We ran optB88-vdW on rev-vdW-DF2 geometries on an ordered monolayer of the sulfonic acid C18H38O3S (R-SO3H → RSO3* + H*, R = octadecyl, H* on a surface anion) on bare AlN(10-10) surface (2.59 molecules/nm², 2 per cell) (remark: not checked against measurements) and found that its ΔE_rxn per molecule (vs uncoated surface + gas, negative if favourable) is -7.01 eV. When an ordered monolayer of the carboxylic acid C7HF5O2 (R-COOH → RCOO* + ½ H2, R = pentafluorophenyl) on bare Al(111) (4.15 molecules per nm², 2 per cell) is calculated with optB88-vdW on rev-vdW-DF2 geometries (remark: not checked against measurements; a thicker slab binds a little more weakly), the ΔE_rxn per molecule (vs uncoated surface + gas, negative if favourable) is -2.66 eV. When an ordered monolayer of the carboxylic acid C13H26O2 (R-COOH → RCOO* + ½ H2, R = dodecyl) on bare TiC(100) surface (4.29 molecules/nm², 2 per cell) is calculated with rev-vdW-DF2 (remark: not checked against measurements), the ΔE_rxn per molecule (vs uncoated surface + gas, negative if favourable) is -1.98 eV, the monolayer formation energy per unit area from the uncoated surface and the gas (negative if favourable) is -8.5 eV/nm² and the Φ_bare is 4.71 eV. We ran BEEF-vdW on rev-vdW-DF2 geometries on an ordered monolayer of the carboxylic acid C11H5F17O2 (R-COOH → RCOO* + ½ H2, R = 1H,1H,2H,2H-perfluorodecyl) on clean silver (111) surface (3.47 molecules/nm², 1 per cell) (remark: not checked against measurements) and found that its ΔE_rxn per molecule (vs uncoated surface + gas, negative if favourable) is -1.00 eV and its Φ_bare is 4.63 eV. When an ordered monolayer of the thiol C6H6S (R-SH → RS* + ½ H2, R = phenyl) on clean niobium (110) surface (3.72 molecules/nm², 2 per cell) is calculated with BEEF-vdW on rev-vdW-DF2 geometries (remark: not checked against measurements; a ring has leant over, and binds through its carbons), the ΔE_rxn per molecule (vs uncoated surface + gas, negative if favourable) is -2.58 eV. We ran optB88-vdW on rev-vdW-DF2 geometries on an ordered monolayer of the aminosilane C15H36N2Si (O-H* + R-SiMe2(NMe2) → O-SiMe2R* + HNMe2, R = 11-aminoundecyl) on hexagonal 4H-SiC(0001) with one OH per top-layer Si (2.04 molecules/nm², 1 per cell) (remark: not checked against measurements; on the hexagonally stacked one of this polytype's two terraces) and found that its ΔE_rxn per molecule (vs uncoated surface + gas, negative if favourable) is -1.64 eV. We ran rev-vdW-DF2 on an ordered monolayer of the sulfonic acid C12H26O3S (R-SO3H → RSO3* + H*, R = dodecyl, H* on a surface anion) on bare rutile TiO2(110) (3.49 molecules per nm², 2 per cell) (remark: not checked against measurements; sensitive to the slab's thickness) and found that its ΔE_rxn per molecule (vs uncoated surface + gas, negative if favourable) is -2.84 eV and its monolayer formation energy per unit area from the uncoated surface and the gas (negative if favourable) is -9.9 eV/nm². We ran BEEF-vdW on rev-vdW-DF2 geometries on an ordered monolayer of the phosphonic acid C6H7O3P (R-PO(OH)2 → RPO3H* + ½ H2, R = phenyl) on bare Ni(111) (3.85 molecules per nm², 2 per cell) (remark: not checked against measurements) and found that its ΔE_rxn per molecule (vs uncoated surface + gas, negative if favourable) is -1.29 eV and its Φ_bare is 5.28 eV. We ran optB88-vdW on rev-vdW-DF2 geometries on an ordered monolayer of the phosphonic acid C12H27O3P (R-PO(OH)2 → RPO3* + H2, R = dodecyl) on clean rhodium (111) surface (4.6 molecules/nm², 2 per cell) (remark: not checked against measurements) and found that its ΔE_rxn per molecule (vs uncoated surface + gas, negative if favourable) is -2.22 eV. When an ordered monolayer of the aminosilane C22H49NSi (O-H* + R-SiMe2(NMe2) → O-SiMe2R* + HNMe2, R = octadecyl) on hydroxylated wurtzite ZnO(0001), with 5.6 bridging OH per nm² (2.77 molecules/nm², 1 per cell) is calculated with rev-vdW-DF2 (remark: not checked against measurements; the polar slab has an unscreened field), the ΔE_rxn per molecule (vs uncoated surface + gas, negative if favourable) is -2.16 eV and the monolayer formation energy per unit area from the uncoated surface and the gas (negative if favourable) is -6.0 eV/nm². When an ordered monolayer of the sulfonic acid C18H38O3S (R-SO3H → RSO3* + H*, R = octadecyl, H* on a surface anion) on bare α-Al2O3(1-102) (2.74 molecules per nm², 2 per cell) is calculated with BEEF-vdW on rev-vdW-DF2 geometries (remark: not checked against measurements), the ΔE_rxn per molecule (vs uncoated surface + gas, negative if favourable) is -4.11 eV. When an ordered monolayer of the thiol C12H23F3S (R-SH → RS* + ½ H2, R = 12,12,12-trifluorododecyl) on clean platinum (111) surface (4.28 molecules/nm², 2 per cell) is calculated with BEEF-vdW on rev-vdW-DF2 geometries (remark: not checked against measurements), the ΔE_rxn per molecule (vs uncoated surface + gas, negative if favourable) is -1.91 eV and the Φ_bare is 5.92 eV. We ran optB88-vdW on rev-vdW-DF2 geometries on an ordered monolayer of the thiol C18H38S (R-SH → RS* + ½ H2, R = octadecyl) on bare RuAl(110) surface (3.99 molecules/nm², 1 per cell) (remark: not checked against measurements; r2SCAN+rVV10's magnetism here may be an artefact) and found that its ΔE_rxn per molecule (vs uncoated surface + gas, negative if favourable) is -4.16 eV. We ran optB88-vdW on rev-vdW-DF2 geometries on an ordered monolayer of the thiol C12H23F3S (R-SH → RS* + H*, R = 12,12,12-trifluorododecyl, H* on a surface anion) on bare GaN(10-10) surface (4.06 molecules/nm², 2 per cell) (remark: not checked against measurements) and found that its ΔE_rxn per molecule (vs uncoated surface + gas, negative if favourable) is -4.18 eV. When an ordered monolayer of the carboxylic acid C5H10O2 (R-COOH → RCOO* + H*, R = butyl, H* on a surface anion) on bare hexagonal La2O3(0001) (3.74 molecules per nm², 2 per cell) is calculated with BEEF-vdW on rev-vdW-DF2 geometries (remark: not checked against measurements; includes a rearrangement of the surface), the ΔE_rxn per molecule (vs uncoated surface + gas, negative if favourable) is -1.77 eV.